With DFT-HSE06, we obtain for a sulfur–vacancy defect pair (S_{P}–Vac_{Ga}) in zincblende gallium monophosphide (charge 0, spin 1, about C3v symmetry, nucleus: P with 3 Ga at 2.34 to 2.36 Å, with the most spin, mean of 3 alike) (remark: the isotropic part lacks core polarization) a ³¹P isotropic hyperfine interaction a_iso of 245 MHz and a dipolar ³¹P hyperfine coupling T (A∥ = A_iso + 2T) of 77.3 MHz.